Calculated properties

With HSE06, we obtain for Cs2TlFeF6 (space group Fm-3m) a calculated lowest direct bandgap of 3.94 eV and a calculated Eg (with SOC) of 3.91 eV.
With r²SCAN, we obtain for RbPuO3 (space group Pm-3m) a calculated lowest direct bandgap of 1.11 eV.
With HSE06, we obtain for GeAsSe (space group C2/m) a calculated lowest direct bandgap of 1.20 eV and a calculated Eg (with SOC) of 1.07 eV.
With HSE06, we obtain for Ra2LuAmO6 (space group Fm-3m) a calculated lowest direct bandgap of 3.06 eV.
Calculations on IrAsP (space group P2_1) with HSE06 yield a calculated lowest direct bandgap of 1.90 eV, a calculated Eg (with SOC) of 1.19 eV and a calculated Eg^dir (with SOC) of 1.88 eV.
With HSE06, we obtain for Y2AlCrO6 (space group P2_1/c) a calculated lowest direct bandgap of 5.17 eV.
Calculations on C10H5BrO3 (space group P-1) with HSE06 yield a calculated lowest direct bandgap of 3.57 eV and a calculated Eg (with SOC) of 3.50 eV.
With HSE06, we obtain for CrAm2O4 (space group I4/mmm) a calculated lowest direct bandgap of 0.72 eV.
With HSE06, we obtain for BaPrAlSe4 (space group P2_1/m) (remark: 4f levels left out) a calculated lowest direct bandgap of 2.26 eV.
With HSE06, we obtain for CsTmP4O12·6H2O (space group C2/c) (remark: 4f levels left out) a calculated lowest direct bandgap of 7.50 eV.
Calculations on PdScTeO6 (space group P4_2nm) with HSE06 yield a calculated lowest direct bandgap of 0.52 eV.
Calculations on Ca3GaSb3 (space group Cmce) with HSE06 yield a calculated lowest direct bandgap of 0.38 eV, a calculated Eg (with SOC) of 0.16 eV and a calculated Eg^dir (with SOC) of 0.16 eV.
With HSE06, we obtain for Ba2CaPbSe4 (space group P2/m) a calculated lowest direct bandgap of 2.89 eV, a calculated Eg (with SOC) of 2.41 eV and a calculated Eg^dir (with SOC) of 2.52 eV.
Calculations on BaLaBiNiO6 (space group P1) with HSE06 yield a calculated lowest direct bandgap of 1.91 eV and a calculated Eg (with SOC) of 1.93 eV.
Calculations on Rb3SmV2O8 (space group P-3m1) with HSE06 (remark: 4f levels left out) yield a calculated lowest direct bandgap of 5.08 eV.
With HSE06, we obtain for ScGaMoO6 (space group P42nm) a calculated lowest direct bandgap of 2.88 eV and a calculated Eg (with SOC) of 2.88 eV.
With HSE06, we obtain for C26H32N10NiS2 (space group P-1) a calculated lowest direct bandgap of 4.97 eV.
Calculations on Ni3Se4O10Cl2 (space group C2/m) with r²SCAN+U yield a calculated lowest direct bandgap of 3.62 eV.
Calculations on LaGdN2 (space group R-3m) with HSE06 yield a calculated lowest direct bandgap of 0.93 eV.
With HSE06, we obtain for Sr6YRh(BO3)6 (space group R-3) a calculated lowest direct bandgap of 4.41 eV and a calculated Eg (with SOC) of 4.32 eV.
Calculations on MgGaAs (space group C2) with HSE06 yield a calculated lowest direct bandgap of 0.65 eV and a calculated Eg (with SOC) of 0.51 eV.
With HSE06, we obtain for RbTlPbO3 (space group P21/m) a calculated lowest direct bandgap of 2.30 eV, a calculated Eg (with SOC) of 2.17 eV and a calculated Eg^dir (with SOC) of 2.28 eV.
Calculations on C3H9Cl3GaOP (space group Cc) with HSE06 yield a calculated lowest direct bandgap of 6.66 eV and a calculated Eg (with SOC) of 6.57 eV.
With HSE06, we obtain for TlBiSeCl2 (space group Cmcm) a calculated lowest direct bandgap of 0.99 eV and a calculated Eg (with SOC) of 0.00 eV.
Calculations on Be2PH (space group Pm) with HSE06 yield a calculated lowest direct bandgap of 3.09 eV and a calculated Eg (with SOC) of 3.05 eV.
With HSE06, we obtain for CeEuCr2O6 (space group Imm2) a calculated lowest direct bandgap of 0.36 eV.
Calculations on LaPtCl (space group R-3m) with HSE06 yield a calculated lowest direct bandgap of 1.78 eV, a calculated Eg (with SOC) of 1.39 eV and a calculated Eg^dir (with SOC) of 1.71 eV.
With r²SCAN, we obtain for Na3Tl3OsO8 (space group C2/m) a calculated lowest direct bandgap of 0.53 eV and a calculated Eg (with SOC) of 0.40 eV.
With r²SCAN+rVV10, we obtain for K2NdAcTe4 (space group P2/m) (remark: 4f levels left out) a calculated lowest direct bandgap of 1.81 eV, a calculated Eg (with SOC) of 1.51 eV and a calculated Eg^dir (with SOC) of 1.52 eV.
With HSE06, we obtain for KAgClF (space group P6_3mc) a calculated lowest direct bandgap of 3.55 eV, a calculated Eg (with SOC) of 3.45 eV and a calculated Eg^dir (with SOC) of 3.45 eV.
Calculations on Fr3Ge2Cl7 (space group I4/mmm) with r²SCAN+rVV10 yield a calculated lowest direct bandgap of 1.41 eV, a calculated Eg (with SOC) of 1.35 eV and a calculated Eg^dir (with SOC) of 1.35 eV.
With HSE06, we obtain for Tl2ReO2F4 (space group C2/m) a calculated lowest direct bandgap of 3.29 eV.